Simulation summary

When the (102) surface of LaCuOTe (space group P4/nmm) is calculated with DFT (r2SCAN), the ionization energy is 3.59 eV. When a (101)-oriented surface of SbBr<sub>3</sub> (space group Pnma, #62) is calculated with r2SCAN+rVV10, the ionization energy is 7.13 eV. When a (010)-oriented surface of LiLa(CO<sub>3</sub>)<sub>2</sub> (space group C2/c, #15) is calculated with r2SCAN+rVV10, the ionization energy is 7.27 eV. When a (31-1)-oriented surface of calcium titanium oxide Ca<sub>2</sub>Ti<sub>3</sub>O<sub>8</sub> (space group C2/m, #12) is calculated with DFT (r2SCAN), the ionization energy is 6.91 eV. We ran r2SCAN+rVV10 on a (001)-oriented surface of magnesium mercury zinc selenide Mg<sub>2</sub>HgZn<sub>2</sub>Se<sub>5</sub> (space group I-4m2, #119) and found that its ionization energy is 6.15 eV. When the (10-10) surface of Ca2PtO4 (space group P-62m) is calculated with DFT (r2SCAN), the ionization energy is 4.29 eV. When a (110)-oriented surface of intermetallic La<sub>3</sub>Ag<sub>3</sub>Bi<sub>4</sub> (space group I-43d, #220) is calculated with DFT (r2SCAN), the ionization energy is 4.38 eV. We ran DFT (r2SCAN) on a (01-12)-oriented surface of delafossite CuRhO<sub>2</sub> and found that its ionization energy is 4.79 eV. We ran DFT (r2SCAN) on a (100)-oriented surface of cesium silver bismuth sulfide CsAg<sub>2</sub>BiS<sub>3</sub> (space group P2<sub>1</sub>/c, #14) and found that its ionization energy is 5.19 eV. When the (0001) surface of In2HfF6 (space group P-3m1) is calculated with DFT (r2SCAN), the ionization energy is 4.39 eV. When a (001)-oriented surface of Zr<sub>3</sub>O<sub>4</sub>Te<sub>2</sub> (space group I4/mmm, #139) is calculated with DFT (r2SCAN), the ionization energy is 5.56 eV. When a (001)-oriented surface of Na<sub>4</sub>OBr<sub>2</sub> (space group I4/mmm, #139) is calculated with r2SCAN+rVV10, the ionization energy is 4.29 eV.